{"formula": "VPd5Pt5", "sg": "P1, #1", "xc": "r2SCAN", "states at the Fermi level [per eV per atom]": 1.02}
{"formula": "K2In2Te3", "sg": "C2/m, #12", "xc": "r2SCAN+rVV10 shifted to the HSE06 gap", "computed onset above band gap [eV]": 0.17, "onset of direct absorption at 10 per μm [eV]": 2.46, "direct absorption at 589 nm [per μm]": 2.1, "efficiency of an ideal solar cell 0.5 μm thick by direct absorption [%]": 24.5}
{"formula": "CsCu4Cl7", "sg": "Pmn2_1, #31", "xc": "r2SCAN+U+rVV10", "magnetisation [T]": 0.082, "spin polarisation at Fermi level [%]": -100}
{"formula": "K2Cr(CO3)(PO4)", "sg": "P21/m", "xc": "r2SCAN+U", "formation energy [eV/atom]": -2.25}
{"formula": "Zn2MnO3", "sg": "Cc", "xc": "r2SCAN+U", "elastic constant (C46) [GPa]": -18.2}
{"formula": "C18H13Cl2NO3", "sg": "P-1, #2", "xc": "r2SCAN+rVV10", "nearest neighbours (C–H) [Å]": 1.08, "nearest neighbours (C–O) [Å]": 1.22, "nearest neighbours (C–N) [Å]": 1.30, "nearest neighbours (C–C) [Å]": 1.37, "nearest neighbours (C–Cl) [Å]": 1.73}
{"formula": "Ag2CuAlO4", "sg": "P2/m, #10", "xc": "r2SCAN+U", "field gradient Vzz (Cu) [×10²¹ V/m²]": -0.75, "field gradient's asymmetry (Cu)": 0.06, "quadrupole coupling size (Cu) [MHz]": 4.01, "highest NQR line (Cu) [MHz]": 2.01, "field gradient Vzz (Al) [×10²¹ V/m²]": 1.05, "field gradient's asymmetry (Al)": 0.20}
{"formula": "HfVCr", "sg": "Imma, #74", "xc": "r2SCAN", "colour CIELAB (L*)": 82, "colour CIELAB (a*)": 2, "colour CIELAB (b*)": 5, "colour CIELAB (C*)": 5}
{"formula": "Mn3CrS8", "sg": "R-3m, #166", "xc": "r2SCAN+rVV10", "shear modulus [GPa]": 18.5, "Young's modulus [GPa]": 47.4, "Poisson ratio": 0.28, "density [g/cm³]": 3.58, "hydrostatic bulk modulus [GPa]": 27.8, "universal anisotropy index": 5.4}
{"formula": "C14H14CuIN2O2", "sg": "Pc, #7", "xc": "r2SCAN+rVV10", "energy above hull [meV/atom]": 211, "cohesive energy [eV/atom]": 4.89, "density [g/cm³]": 2.01, "formation energy with spin-orbit coupling [eV/atom]": -0.138}
{"formula": "Sc6GeSi2S3", "sg": "C2/m", "xc": "r2SCAN", "absorption of a small sphere in water (400 to 700 nm) [μm²/μm³]": 19, "absorption of a small sphere in water (700 to 1350 nm) [μm²/μm³]": 6.6}
{"formula": "Ta2Nb5Co6", "sg": "R-3m, #166", "xc": "r2SCAN", "formation energy [eV/atom]": -0.10}